Crystal & Symmetry & Theory & Energy of formation [eV/atom] & experimental value \\
\hline
Sc2Pt & P-62m & r²SCAN & -1.00 & - \\
AgHg & P-3m1 & r²SCAN & 0.06 & - \\
Ni2SbTe2 & P6_3mc & r²SCAN & -0.23 & - \\
ThS2Cl2 & C2/m & HSE06+D3 & -1.88 & - \\
A15 Cr3Ge & - & GGA-PBEsol & -0.17 & - \\
MgPtAl & Pnma & r²SCAN & -0.93 & - \\
LiNb2O4 & P-3m1 & r²SCAN & -2.53 & - \\
SmRu2B2 & Fddd & r²SCAN & -0.61 & - \\
LuCuGa3 & Cmcm & r²SCAN & -0.45 & - \\
LuRhBi & F-43m & r2SCAN+rVV10 & -0.80 & - \\
AcSBr & Pnma & r2SCAN+rVV10 & -2.52 & - \\
LiNpO4 & P2_1/c & r2SCAN+rVV10 & -2.59 & - \\
UPt3 & I4/mmm & r²SCAN & -0.81 & - \\
DyCoRu2B2 & Cmmm & r²SCAN & -0.50 & - \\
MgAlH5 & C222_1 & r²SCAN & -0.14 & - \\
TiNbSi3Sb & Cmcm & r²SCAN & -0.50 & - \\
Tl3AlTeI4 & P1 & r2SCAN+rVV10 & -0.63 & - \\
Ac2ThN2 & P-3m1 & r²SCAN & -1.17 & - \\
BaGaSiH & P3m1 & r²SCAN & -0.53 & - \\
ZrCl & R-3m & vdW-DF-cx & -1.45 & formation enthalpy -63 kcal/mol (single crystal, 298.15 K) \\
AcCu & Pnma & r²SCAN & -0.13 & - \\
CdCl2 & C2/m & r2SCAN+D4 & -1.39 & CdCl2 (R-3m): formation enthalpy -391.5 kJ/mol, or -1.353 eV/atom (298 K) \\
MgGa2S4 & P-3m1 & HSE06+D3 & -1.08 & - \\
PrZr2F11 & Ibam & r²SCAN & -4.17 & - \\